crystal	symmetry	method	volume [A^3/atom]
rhombohedral HfZr₂C₂	R-3m, No. 166	DFT-PBEsol	15.0